DFT results

| Crystal | Symmetry | experiment | Functional | Remark | Result |
|---|---|---|---|---|---|
| NaLi3Mo6Se8 | P1 | - | DFT-r2SCAN | - | average volume per atom 19 Å³/atom |
| Nd6CO7 | P312 | - | DFT-HSE06 | 4f levels left out | computed band gap 1.1 eV |
| Hf6Mn7Cd8 | P-1 | - | DFT-r2SCAN | - | net spin moment 0.5 Bohr magnetons per atom |
| Y11W12SbO48 | Cm | - | r²SCAN+U | - | enthalpy of formation -2.8 eV per atom |
| Na2Sr3NdCuZn4Si5 | R3m | - | r²SCAN+rVV10 | - | elongation of the equilibrium crystal habit 1; Wulff shape flatness 4.89; relative area of the most exposed facet family in the Wulff construction 72 %; average surface energy γ_avg of the Wulff particle 0.46 J m⁻²; formation energy of a 5-nanometer particle -0.302 eV per atom; sphericity of the Wulff shape 0.62 |
| zinc silicon diarsenide | P-42c | ZnSiAs2 (chalcopyrite, I-42d): density 4.7 g/cm³ | DFT-r2SCAN | - | ρ 4.71 g/cc; cohesive energy of the solid 3.23 eV per atom |
| FeCo2Zn | Fm-3m | - | DFT-r2SCAN | - | ρ 8.71 g/cc; decomposition energy ΔEd (compound minus competing phases) 88 meV/atom; cohesive energy of the solid 3.95 eV per atom; total DOS at the Fermi energy 0.90 per eV per atom |
| BeGaAsTe | R3m | - | DFT-r2SCAN | - | shear modulus G 44 GPa; tensile modulus 108 GPa |
| BiAlWO6 | Pna21 | - | DFT-r2SCAN | - | enthalpy of formation -2.3 eV per atom |
| Ba2Sc8ZrPd8Sb9S2 | I-4m2 | - | DFT-PBEsol | - | shear modulus G 40 GPa; tensile modulus 104 GPa |
| Cs5Rb10Cu15SbO4(AsO4)9 | Cm | - | DFT-HSE06 | - | computed band gap 1.4 eV |
| PaNi | Cmcm | - | DFT-r2SCAN | - | ρ 13.17 g/cc; decomposition energy ΔEd (compound minus competing phases) -35 meV/atom; cohesive energy of the solid 5.84 eV per atom; total DOS at the Fermi energy 1.07 per eV per atom |
| Li2MgMo6Se8 | P1 | - | DFT-HSE06 | - | computed band gap 2.0 eV |
| LiAgRe2O8 | I-4 | - | DFT-r2SCAN | - | net spin moment 0.0 Bohr magnetons per atom |
| K2TaNbTe4 | P-6m2 | - | r²SCAN+rVV10 | - | shear modulus G 33 GPa; tensile modulus 81 GPa |
| CuZr2N3 | R-3m | - | DFT-r2SCAN | - | average volume per atom 13 Å³/atom |